DFT results

| Formula | Symmetry | Method | Result |
|---|---|---|---|
| Mn2FeRuGe2 | #115 | r²SCAN | density 7.63 g/cm³; energy above competing phases 47 meV/atom; cohesive energy 4.38 eV/atom; states at Fermi level 0.38 per eV per atom |
| V2FeB2H | #127 | r²SCAN | density 6.18 g/cm³; cohesive energy 5.31 eV/atom; states at Fermi level 0.373 per eV per atom |
| CaCdGe | #186 | PBE | density 5.22 g/cm³; energy above competing phases 21 meV/atom; cohesive energy 2.61 eV/atom; states at Fermi level 0.06 per eV per atom |
| NiMn2O6 | #136 | r²SCAN+U | density 5.41 g/cm³; energy above competing phases 130 meV/atom |